Ba2CuWO6 in I4/mmm / r2SCAN meta-GGA / theoretical band gap: 0.00 eV
HfSnO4 in P-4m2 / GW (G0W0 from LDA) / theoretical band gap: 3.40 eV
rhombohedral CdZnSn₂O₆ in No. 146, -1.5% strain along the [112̄0] axis, no transverse cell relaxation / HSE06@PBE / theoretical band gap: 3.05 eV
monoclinic YInGa₂Al₂P₆ in No. 8 / HSE06@PBE / theoretical band gap: 2.01 eV